GeSi2N4 (Cc), O substituting for N (site 2 of 4), 1 in 16 by MACE-MPA-0 (machine-learned potential) -> energy of substitution -1.93 eV
O2 S1 Zn3 (Cmc2₁), (110) slab, 15.5 Å film by GGA-PBE -> specific surface energy 0.52 J/m²
ordered W₀.₅Mo₀.₅Si₂ (C2/m), (100) slab, 15.6 Å film by GGA-PBEsol -> mean density of states in a window of roughly ±0.2 eV centred on EF 0.303 states/eV per atom
As2 Ga7 P2 Sb3 (P1) by GGA-PBEsol (remark: doubtful: it includes the strain energy of another functional's geometry) -> E_f -0.22 eV/atom